Computed values

Within r²SCAN, an atomically thin sheet of HfSn2S6 [C2/m] (1 monolayer) is found to have a valence band maximum below the vacuum level of 6.93 eV. Within PW91, an atomically thin sheet of WMoTeSe3 (remark: doubtful) is found to have a valence band maximum below the vacuum level of 4.83 eV.